Simulation summary

crystal	case	functional	remark	valence band maximum below the vacuum level [eV]
Sc2Sb2S3Te3	sheet	HSEsol	doubtful	5.38
platinum disulfide	two-dimensional structure	r²SCAN	-	6.67
aluminum nitride	two-dimensional structure, uniaxially strained by +0.8% along a shortest lattice vector	PBE	-	5.32
indium(III) chloride	two-dimensional structure	LDA	-	8.30
SnPtS4	sheet	WC	-	6.07
germanium telluride	two-dimensional structure	PBEsol	-	4.07
BiSb3Se4Te2	two-dimensional structure	HSE06@PBE	-	5.86
MoW3Se8	two-dimensional structure	LDA	-	5.42